Simulation summary

Crystal & Symmetry & System & Theory & Lowest optical phonon at the zone centre (negative if imaginary) [cm⁻¹] \\
\hline
CdHgZn₂S₄ (cadmium mercury zinc sulfide) & No. 156 & +2% (10-10) biaxial strain & SevenNet-l3i5+D3(BJ) (machine-learned potential) & 30.06 \\
Al4SbPAs2 & Pm & -3% biaxial strain in the (001) plane & DFT (PBEsol) & 42.79 \\